Simulation summary

gas-phase dissociative ionization e⁻ + Hf(NMe2)3(OH) → Hf(NMe2)2(OH) + NMe2⁺ + 2 e⁻
functional: r²SCAN-D4//ωB97X-D3(BJ)
remark: not checked against measurements; a ground state's spin is unsure; the ion is taken intact, though it has a lower isomer
reaction threshold energy from thermochemistry at 0 K: 12.44 eV

a-InGaZnO4 model prepared by cooling at 270 K/ps, Zn atom (bonded to 3 O; to 4 O without the defect; 1.98 Å from the defect) at an O vacancy (charge 0; the missing O was bonded to 2 In and 2 Zn; nearest metals In at 1.4 Å, Zn at 2.0 Å, Zn at 2.0 Å, Zn at 3.3 Å and Ga at 3.3 Å)
functional: r2SCAN
remark: not checked against measurements; a learned potential made the glass; the structure isn't a minimum in HSE06; includes a lasting rearrangement of the glass; with the core hole its sign may differ
Zn 1s XPS binding energy shift (initial-state approximation) referenced to the mean of all Zn sites in the defect-free film: 0.38 eV
initial-state contribution to the Zn 1s binding energy shift, referenced to the same atom with no defect present: 0.65 eV

antipolar orthorhombic ZrO2 (Pbca) with 12.5% of the cations replaced by Ta and 6.25% of the anions by N, zero external stress, random alloy modelled by one Zr28Ta4O60N4 SQS
functional: r²SCAN+rVV10
cell volume normalized per cation site: 33.32 Å3

a free-standing (100) film of 6 cation layers cut from monoclinic (P21/c) ZrO2, bare
functional: r²SCAN+rVV10
remark: not checked against measurements
average bond length in cation layer 1 from the surface (averaged over both surfaces): 2.086 Å
average bond length in cation layer 2 from the surface (averaged over both surfaces): 2.139 Å
average bond length in cation layer 3 from the surface (averaged over both surfaces): 2.144 Å

cubic diamond (carbon), Al_C, ground-state structure at each charge state q
functional: DD-r²SCAN
lowest of the three principal elastic dipole components, charge +1, Fermi level pinned to the VBM (positive = lattice dilation): 26.8 eV
P2 (principal elastic dipole components ordered P1 ≤ P2 ≤ P3, positive = expansive), q = +1, EF = E_VBM: 26.8 eV
highest principal component of the elastic dipole tensor, P_max (charge state +1, Fermi level at the valence band maximum, positive for expansion of the host): 35.5 eV

wz-Al0.67Sc0.33N with a cation-site Ga concentration of 16.7%, (0001) film, εxx = εyy = -1%, single SQS cell (Al24Sc16Ga8N48), single ferroelectric domain
functional: r²SCAN+rVV10
remark: this method missed its lab check
piezoelectric charge constant d33,f of a clamped film, perpendicular to the film plane: 8.14 pm/V

dissociative ionization of gaseous YBr by electron impact to form Y⁺ + Br + 2 e⁻
functional: CCSD(T)//ωB97X-D3(BJ)
remark: not checked against measurements; includes a large, rough spin-orbit shift; a ground state's spin is unsure
reaction threshold energy from thermochemistry at 0 K: 10.70 eV

wurtzite aluminum nitride, V_Al–V_N pair, charge +3, spin 3/2, about Cs symmetry, nucleus: Al with 4 N at 1.89 to 1.90 Å, 2.84 Å from the atom with the most spin
functional: DD-PBE0 on HSE06 geometries
remark: a state with opposed spins is lower; the ground state is unsure; the isotropic part lacks core polarization
isotropic component of the aluminum-27 hyperfine interaction: 2.51 MHz
axial hyperfine coupling constant b of ²⁷Al with A∥ = a + 2b: 0.19 MHz

gas-phase dissociative electron attachment e⁻ + C6F5 → C6F4⁻ (SMILES Fc1c#cc(F)c(F)c1F) + F, parent molecule: pentafluorophenyl radical
functional: PBE0-D3(BJ)//ωB97X-D3(BJ)
remark: not checked against measurements
reaction threshold energy from thermochemistry at 0 K: 1.85 eV

pristine (0001) facet of α-phase Al2O3, F atom (in F4Mo; bonded to Mo; one of 3 alike) of reacted MoF6 (split into F4Mo (on Al and O) and 2 × F (on Al)), adsorption density 0.73 nm⁻²
functional: r²SCAN on r²SCAN+rVV10 geometries
remark: other products may be lower; less sure, as electrons probably drifted into a level that the hole pulls down
Bader atomic charge q(F) in the core-hole final state, hole charge counted: 0.05 e
Bader electrons gained by the adsorbate upon core-hole creation (overestimates the charge transfer): 0.46

perovskite SrTiO3:La,Al (1 La_Sr + 1 Al_Ti per 4 f.u.), lowest arrangement found, (110) film at -2% biaxial strain, space group Pm, pseudocubic axes a ≤ b, single domain at 0 K and fixed strain
functional: LDA
remark: the same calculation in r2SCAN+rVV10 missed its lab check; for one orientation of the dopants; the cell is polar, so this may be a frozen ferroelectric's response; omits the quantum motion that keeps real SrTiO3 non-polar
mean static relative permittivity: 59.3
static dielectric constant εs normal to the film plane: 61.4
total (electronic + ionic) dielectric constant along a: 69.3
zero-frequency dielectric constant for E ∥ b: 69.3
static k value in the c direction: 39.4

Si(100)-(2×1) with two Cl atoms per dimer, one at each end, C atom (bonded to 2 N, and to Si of the surface) of intact adsorbed 1,3-dimethylimidazol-2-ylidene, adsorption density 0.85 nm⁻²
functional: r²SCAN ΔSCF on r²SCAN+rVV10 geometries
remark: a bond of the surface opens; less sure, as electrons probably drifted into a level that the hole pulls down
binding energy Eb of the carbon 1s level with respect to the vacuum level of the surface without adsorbates (calibrated to one measured line): 292.12 eV

amorphous InGaZnO_x (In/Ga/Zn molar ratio 1/3/2), O atom (bonded to 3 Ga; 3.01 Å from the defect) at an O vacancy (charge +2; the missing O was bonded to 1 Ga and 2 Zn; nearest metals Zn at 2.4 Å, Zn at 2.6 Å, Ga at 2.8 Å, Ga at 3.4 Å and Ga at 3.4 Å)
functional: r2SCAN
remark: such values missed their lab check; a learned potential made the glass
¹⁷O quadrupolar coupling constant C_Q: 6.24 MHz
asymmetry parameter η of the electric field gradient tensor: 0.35

gaseous SnF3Br, name: bromotrifluorotin
functional: ωB97X-D3(BJ)
Sn–F distance (center to ligand): 1.886 Å
Sn–Br distance: 2.389 Å
angle subtended at Sn by Br and F: 112 °
F–Sn–F angle: 107 °

chlorine incorporated in place of oxygen in an amorphous In-Zn-O network (In-to-Zn ratio of 1 to 5), O site with initial bond lengths O–Zn 1.96, 1.98, 2.00 Å and O–In 2.23 Å, Fermi level at the CBM, chemical potentials from ½Cl2 and ½O2
functional: HSE06 (relaxed in HSE06)
remark: a learned potential made the glass; not checked against measurements; one site in one model; includes a lasting rearrangement of the glass
E^f (q = -1): 4.61 eV

CO adsorbed at the bare TiN(111) surface terminated by Ti atoms, undissociated, 1.08 molecules/nm²
functional: rev-vdW-DF2
remark: the same calculation in r2SCAN+rVV10 missed its lab check
E_ads (negative for stable adsorption): -3.27 eV